Calculated properties

a vacuum-separated ZrO2 (211) slab containing 5 cation planes and constructed from the antipolar orthorhombic structure (space group Pbca) (indices based on a 10.1 × 5.3 × 5.1 Å unit cell, +3% in-plane biaxial strain, no adsorbates) was studied in one-shot HSE06 on r²SCAN+rVV10 orbitals and geometries (remark: this method missed its lab check; the k-mesh can miss a band edge), where its mean bulk-based ionization potential (IP) of the top and bottom surfaces equals 7.55 eV.
a vacuum-separated HfO2 (010) slab containing 6 cation planes and constructed from the non-centrosymmetric orthorhombic structure (space group Pca2_1) (polar direction c, surface excess of 1 O per 26 Å² on each side, as peroxo species) was studied in HSE06 on r²SCAN+rVV10 geometries (remark: this method missed its lab check; the k-mesh can miss a band edge), where its mean bulk-based ionization potential (IP) of the top and bottom surfaces equals 8.59 eV.
Within one-shot HSE06 on r²SCAN+rVV10 orbitals and geometries, a freestanding Hf0.5Zr0.5O2 membrane with (011) faces and 8 cation layers, derived from the monoclinic P21/c polymorph (alternating Hf and Zr planes, 1 O per surface per 38 Å² cell replaced by 2 F each) (remark: this method missed its lab check; the k-mesh can miss a band edge) is found to have an E_vac − E_VBM(bulk) on the side with the higher vacuum level of 9.00 eV and an E_vac − E_VBM(bulk) on the side with the lower vacuum level of 8.96 eV.
Within one-shot HSE06 on r²SCAN+rVV10 orbitals and geometries, anatase TiO2 (001) (bulk I41/amd, free-standing slab, 5 cation layers) (clean surface) (remark: this method missed its lab check; the k-mesh can miss a band edge) is found to have a mean bulk-based ionization potential (IP) of the top and bottom surfaces of 7.92 eV.